Computed values

formula  symmetry  case  theory  result  measured
monoclinic BaTiO₃ (barium titanium oxide)  #6  -  HSE06  calculated largest spacing between adjacent energy levels near the Fermi level 3.238 eV; calculated HOMO-LUMO gap 3.238 eV  BaTiO3 (tetragonal, P4mm): band gap = 3.2 eV
MoTe₂ (molybdenum(IV) telluride)  -  nanosheet  r²SCAN  VBM depth below vacuum 5.05 eV  -
chalcopyrite CuBSe2  I-42d  -  LDA  a-axis lattice constant 5.197 Å; c-axis length 9.604 Å; ρ 5.949 g/cm^3; average nearest-neighbor distance 2.136 Å; mean separation ⟨d⟩ between boron and its 4 closest neighbors 2.069 Å  -
perovskite magnesium metagermanate (001) surface  #62  7.4 Å film  PBEsol  surface energy σ 1.40 J/m^2  -